First-principles data

DFT (r2SCAN) predicts that an AuBiMg2Pd4(11-20) slab in R-3m, no. 166 (slab thickness = 11.3 Å) has an average nearest-neighbor distance of 2.701 angstrom, a slab thickness between the outermost nuclei of 10.06 angstrom and a minimum nearest-neighbour distance of 2.631 angstrom.

DFT (r2SCAN) gives the (11-20) surface of TiMo2RuN4 in P-3m1 (7.1 Å film) an average nearest-neighbor distance of 2.042 angstrom, a slab thickness between the outermost nuclei of 5.788 angstrom and a minimum nearest-neighbour distance of 1.988 angstrom.

DFT (r2SCAN) gives an Au2BaInSn(100) slab in I-4m2, no. 119 (slab thickness = 4.6 Å) an average nearest-neighbor distance of 2.874 angstrom, a slab thickness between the outermost nuclei of 3.004 angstrom and a minimum nearest-neighbour distance of 2.749 angstrom.

DFT (r2SCAN) predicts that a CHfNZr(11-20) slab in P3m1, no. 156 (slab thickness = 4.8 Å) has an average nearest-neighbor distance of 2.124 angstrom, a slab thickness between the outermost nuclei of 3.200 angstrom and a minimum nearest-neighbour distance of 2.041 angstrom.